Compound & System & Functional & Result \\
\hline
cubic GaAs & point defect Mg$_{i}$ & r²SCAN with HSE06 band edges & (2+/+) level relative to the valence band maximum 1.33 eV; (2+/+) level's depth below the conduction band minimum 0.02 eV; donor ionization energy (+/0) 0.01 eV \\
two-layer pseudowollastonite (CaSiO$_{3}$) & point defect P$_{Si}$, Wyckoff 4e, x = 0, y = 0.84, z = 0.25 & DD-RSH-CAM & (+/-) level relative to the valence band maximum 6.76 eV; (+/-) level's depth below the conduction band minimum 2.15 eV \\